Calculated properties

vdW-DF run on alpha-SnO [No. 129], relaxed from P4/nmm finished: energy per atom referenced to the Cmc21 structure = -99.64 meV per atom
DFT (PBE) run on BiPd [No. 194] (remark: doubtful) finished: energy per atom referenced to the Cmc21 structure = -16.20 meV per atom